Simulation summary

a t-ZrO2 (110) slab in vacuum (P42/nmc, 6 cation layers) (indexed with a = 3.6 Å, b = 3.6 Å, c = 5.2 Å, coverage of 2 NH3 per 26 Å² on each surface) was studied in one-shot HSE06 on r²SCAN+rVV10 orbitals and geometries (remark: this method missed its lab check; it may have no barrier to the lower form; sensitive to the arrangement of H; only metastable; the k-mesh can miss a band edge), where its ionization energy from the bulk VBM averaged over both surfaces equals 6.20 eV.
Within HSE06 on r²SCAN+rVV10 geometries, a free-standing (100) film of 7 cation layers cut from antipolar orthorhombic (Pbca) HfO2 (indexed on a 10.0 × 5.2 × 5.0 Å cell, bare) (remark: not checked against measurements; the k-mesh can miss a band edge) is found to have an ionization energy (IE) on the side with the higher vacuum energy of 8.17 eV, an ionization potential (IP) at the face with the lower vacuum level of 7.93 eV, an electron affinity (E_vac − EC), higher-E_vac face of 2.77 eV, a χ (surface with lower E_vac) of 2.53 eV and a calculated VBM–CBM gap (counting any surface states) of 5.40 eV.
Within r²SCAN+rVV10, a t-Hf0.5Zr0.5O2 (112) slab in vacuum (P42/nmc, 8 cation layers) (indices based on a 3.6 × 3.6 × 5.2 Å unit cell, layered Hf/Zr ordering, 3 adsorbed NH3 per face, 37 Å² surface cell) (remark: not checked against measurements; it may have no barrier to the lower form; some molecules are loosely bound and turn easily; sensitive to the arrangement of H; only metastable; the k-mesh can miss a band edge) is found to have an ionization energy averaged over both surfaces of 4.86 eV, an electron affinity E_vac − EC (avg. of both sides) of 0.89 eV and a calculated VBM–CBM gap (counting any surface states) of 3.97 eV.